Simulation summary

Q: What does r2SCAN+SOC give for electron carriers in BiN2F5 (Immm)?
A: The absolute Seebeck coefficient S(T = 300 K) at doping level N = 1e+18 cm⁻³ is -563 μV K⁻¹, the absolute Seebeck coefficient S(T = 300 K) at doping level N = 1e+19 cm⁻³ is -366 μV K⁻¹, the absolute Seebeck coefficient S(T = 300 K) at doping level N = 1e+20 cm⁻³ is -180 μV K⁻¹ and the absolute Seebeck coefficient S(T = 300 K) at doping level N = 1e+21 cm⁻³ is -60 μV K⁻¹.

Task: estimate the r2SCAN+SOC result for electron carriers in MoTe2 (P-6m2) (remark: The undoped crystal's own electrons and holes change the coefficient by 10 μV/K or more up to 10¹⁸ per cm³ at 900 K, and the second set's often at heavier doping and lower temperature too. Those values hang on the gap, and on giving electrons and holes the same relaxation time. r2SCAN usually makes a gap too narrow. HSE06 gives these bands a gap of 1.25 eV).
Answer: absolute Seebeck coefficient S(T = 300 K) at doping level N = 1e+18 cm⁻³ -650 μV K⁻¹, absolute Seebeck coefficient S(T = 300 K) at doping level N = 1e+19 cm⁻³ -452 μV K⁻¹, absolute Seebeck coefficient S(T = 300 K) at doping level N = 1e+20 cm⁻³ -258 μV K⁻¹ and absolute Seebeck coefficient S(T = 300 K) at doping level N = 1e+21 cm⁻³ -92 μV K⁻¹